Calculated properties

r2SCAN+rVV10 gives POCl3 adsorbed on hydroxylated α-cristobalite SiO2(101) with 4.9 single Si–OH groups per nm² (adsorbed as the whole molecule, 0.61 per square nanometre) a deformation energy of the surface of 0.22 eV, a deformation energy of the adsorbate of 0.03 eV, an interaction energy of the deformed adsorbate and surface of -0.92 eV, a nonlocal dispersion term of the adsorption energy of -0.26 eV, a zero-point energy change on adsorption of 0.02 eV and a highest harmonic wavenumber of the adsorbate of 1257 cm-1.
LDA on r2SCAN+rVV10 geometries predicts that a short-circuited Mo(110)/Hf0.5Zr0.5O2(001)/Mo(110) capacitor with a polar Pca2_1 film (8 cation planes thick, ordered alloy, bcc Mo strained to fit the film, abrupt single-domain model, polarization counted from cubic fluorite, with 1 O added for each outermost cation at its top interface, polarized away from the top interface) (remark: not checked against measurements) has an out-of-plane electric field in the film (negative if it opposes the polarization) of -2.7 MV/cm.
DFT (LDA) predicts that hexagonal 4H-SrZrO3 (fully optimized at 0 GPa) (remark: not checked against measurements; the 4H hexagonal cell's phonons weren't tested) has an energy relative to the perovskite phase of 676.4 meV per formula unit.
hybrid DFT (HSE06) gives Zn on Si's site next to interstitial H in diamond cubic Si [Fd-3m] (charge 0, spin 1/2, about C1 symmetry, nucleus: Si with 4 Si at 2.36 to 2.37 Å, 6.01 Å from the atom with the most spin) (remark: probably depends on the cell's size; the isotropic part lacks core polarization) a principal ²⁹Si hyperfine value (smallest in size) of -0.08 MHz, a principal ²⁹Si hyperfine value (middle in size) of 0.70 MHz and a principal ²⁹Si hyperfine value (largest in size) of -13.8 MHz.
optB88-vdW//rev-vdW-DF2 gives NiCl(ads) on NiSi2(111) with Si termination (remark: the same calculation in rev-vdW-DF2 missed its lab check) a formation energy (against Ni(s), HCl(g) and H2(g)) of -1.36 eV.
transition-state theory on r2SCAN+rVV10 (no better than guessing on published processes) gives the initial uptake of tetrakis(tert-butoxo)hafnium after the inhibitor acetic acid (100 Pa; a layer with a one-molecule gap in each cell wherever it stays) on pair of bare Cu(111) and, as its reference, amorphous SiO2 with 4.1 OH/nm² (precursor supplied at 10 Pa) (remark: this method missed its lab check on sticking probabilities; first steps on ideal surfaces, not a film's selectivity; one patch of a glass that a learned potential made; the slab has a lower form; this approach missed its lab check on selectivity; uptake on Cu(111) is rough; uptake on SiO2 may be too high) a log10 of the uptake rate on Cu(111) over that on SiO2 (150 °C) of -20.8 and a log10 of the uptake rate on Cu(111) over that on SiO2 (250 °C) of -16.9.
r2SCAN+rVV10 gives SiH3(NiPr2) precursor or gas species adsorbed on hydroxylated anatase TiO2(001), terminal OH site density 4.7/nm² (adsorbed as the whole molecule, 0.78 per square nanometre) (remark: not checked against measurements; the real surface's reconstruction is left out) an adsorption energy (negative if bound) of -0.90 eV.
rev-vdW-DF2//r2SCAN+rVV10 predicts that the reaction SiH3(NiPr2) → SiH2(NiPr2)* + H* (SiH3(NiPr2) = (diisopropylamino)silane) at a full inhibitor layer of butanethiol (bound by BuSH → C4H9* + S* + ½ H2; 2.7 per nm²), less one molecule per cell, on pristine W(110) (cell footprint 1.48 nm²) (remark: not checked against measurements) has a reaction energy (from the separated reactants to the adsorbed products) of -2.83 eV.